DFT results

We ran r2SCAN meta-GGA on MoNbAs2 in Pc, No. 7 (2 + 2 superlattice) and found that its mean distance from Nb to its 6 nearest neighbours is 2.594 Å and its mean distance from Mo to its 6 nearest neighbours is 2.588 Å.
We ran DFT (PBEsol) on PtPdTe2 in P-3m1, No. 164 (3 + 3 superlattice) and found that its energy of formation is -0.30 eV/atom.